Simulation summary

* CaLa2SnO6 (R3): r²SCAN average electron effective mass 0.78 m_e
* Sc3Ni2Cu3 (P-62m): r²SCAN d_NN(Cu–Cu) 2.56 angstrom, distance between the nearest nickel and copper atoms 2.58 angstrom, distance between the nearest scandium and nickel atoms 2.61 angstrom